{"compound": "ScRh", "space_group": "P4/mmm", "observed": "ScRh (CsCl type, Pm-3m): Debye temperature = 409 K (calorimetric, extrapolated to 0 K)", "method": "PET-OMat-S (machine-learned potential)", "isotropic shear modulus μ (Hill approximation) [GPa]": 66.39, "Young's modulus (Voigt–Reuss–Hill average) [GPa]": 171.2, "Voigt-Reuss-Hill Poisson ratio ν_VRH": 0.289, "longitudinal wave speed cL in a polycrystal [km s⁻¹]": 5.546, "shear sound speed (polycrystalline) [km s⁻¹]": 3.022, "elastic Debye temperature θD [K]": 391.1}